Stillinger-Weber (force field) run on CdHg4S5 (space group R3m, no. 160) finished: lowest optical-branch frequency at the BZ center (negative for an imaginary mode) = 33.77 cm^-1
DFT-LDA run on BaSrZrNbO6 (space group F-43m, no. 216) finished: electronic density of states near the Fermi level (within about 0.2 eV) = 0.209 states/eV per atom
r2SCAN meta-GGA run on TiTa2Nb3N6 (space group P3m1, no. 156), -1.6% biaxial strain parallel to (0001) finished: perpendicular strain ε⊥ along the (0001) normal = 0.543 %
vdW-DF-C09 run on InSe, sheet, +1.2% biaxial strain in its plane finished: VBM depth below vacuum = 5.99 eV